HSE06 run on TiSnS4(110) surface (space group #74), film thickness 12.5 Å finished: electron affinity = 5.31 eV
SCAN run on Ac (space group #225), point defect Cs_Ac, 6.25% Cs substitution finished: density of states within about 0.4 eV of the Fermi level = 1.493 states/eV per atom